We ran r2SCAN meta-GGA on a Ga atom (bonded to 5 O; 3.81 Å from the defect) at interstitial H (charge -1; as a hydroxyl; nearest metals Ga at 2.3 Å, Zn at 2.6 Å, Ga at 2.6 Å, In at 2.8 Å and Zn at 2.9 Å) in amorphous In-Ga-Zn-O (In:Ga:Zn = 1:4:1) (remark: not checked against measurements; a learned potential made the glass; metals trap two of the electrons, and in HSE06 such forms are almost never as stable as charge +1; includes a lasting rearrangement of the glass; without the cell's charged background, about 0.2 eV higher per unit of positive charge; with the core hole its sign may differ) and found that its ΔE_B(Ga 1s, initial state) with respect to the pristine-film Ga average is 0.36 eV and its ΔE_B(Ga 1s, initial state) with respect to the same site in the defect-free cell is -0.08 eV.
When the H-elimination step cyclo[CCHCHCHCH]* → cyclo[CCCHCHCH]* + H* on a HfN(100) slab with Hf/N termination is calculated with rev-vdW-DF2 (remark: this method missed its lab check), the forward barrier E_a,fwd, referenced to the adsorbed reactant is 1.73 eV.
We ran r2SCAN meta-GGA on an O atom (bonded to 1 Ga and 2 Zn; 3.29 Å from the defect) at interstitial H (charge -1; as a hydroxyl; nearest metals Ga at 2.4 Å, Ga at 2.6 Å, Zn at 2.7 Å, Ga at 2.8 Å and Ga at 2.8 Å) in a-Ga-Zn-O (cation ratio Ga:Zn = 1:1) (remark: not checked against measurements; a learned potential made the glass; metals trap two of the electrons; without the cell's charged background, about 0.2 eV higher per unit of positive charge; with the core hole its sign may differ) and found that its ΔE_B(O 1s, initial state) with respect to the pristine-film O average is -0.04 eV and its ΔE_B(O 1s, initial state) with respect to the same site in the defect-free cell is 0.04 eV.
We ran HSE06//r2SCAN+rVV10 on hydroxylated bixbyite Y2O3(111), with 3.1 bridging OH per nm², after adsorbing 0.5 HCl per nm² (1.94 nm² cell) and found that its vacuum-level shift ΔE_vac from the unmodified surface, with the slab-interior potential as reference is 0.31 eV.
When the point defect Ag_Si in β-Si3N4 (charge +1, spin 2, about Cs symmetry, nucleus: N with 2 Si at 1.69 to 1.71 Å and 1 Ag at 2.02 Å, 3.35 Å from the atom with the most spin, mean of 2 alike) is calculated with HSE06 hybrid DFT (remark: the ground state is unsure), the principal component of A(¹⁴N) with the smallest absolute value is -1.07 MHz, the ¹⁴N HFC principal value A_ii (second largest in magnitude) is 2.36 MHz, the A(¹⁴N) principal value (largest in magnitude) is 17.5 MHz and the core contribution to A_iso(¹⁴N) is -7.32 MHz.
When the recoil ejection of H from the surface of (2×1)-reconstructed Si(100) surface with one H per dimer atom, to which 5.1 HCl per nm² are then added (kick along the outward normal to the H atom, which has 1 H-Si bond to the surface and lies 1.55 Å below the highest atom, 1.18 nm² cell at 0 K) is calculated with r2SCAN molecular dynamics (remark: this method missed its lab check on differences between elements' cohesive energies), the recoil energy threshold is 4.02 eV and the threshold recoil energy / frozen-atom removal energy is 1.06.
We ran r2SCAN+rVV10 on a free-standing ZrO2 slab (parent phase: polar orthorhombic Pca21, orientation: (001), cation layers: 6) (polar axis c, 1×2 cell, with 2 × (OH⁻ added on the positive face and H⁺ added on the negative face), doped with 1 Ce for Zr per 53 Å² cell, dopants in the outermost cation layer at the polarization's negative face) (remark: this method missed its lab check) and found that its E_seg(Ce) vs. slab center, negative means segregation is favored is -0.688 eV per Ce.
When the reaction SiH3Cl* → SiH2Cl* + H* on Si-terminated IrSi(011) (axes b < a < c) precovered with 8.9 Cl per nm² (1.57 nm² cell) is calculated with optB88-vdW//rev-vdW-DF2 (remark: the same calculation in rev-vdW-DF2 missed its lab check on clean surfaces' barriers; the saddle has no imaginary mode on a rigid slab; any barrier to entering the layer is left out; DFT didn't follow the whole path), the apparent activation barrier, referenced to the gas-phase reactant is 0.20 eV.